Computed values

SevenNet-0 (machine-learned potential) run on Al4 Pb4 Sc3 Y1 [#8], on the lattice of YSc3Al4Ge4 finished: lowest optical-branch frequency at the BZ center (negative for an imaginary mode) = 40.35 1/cm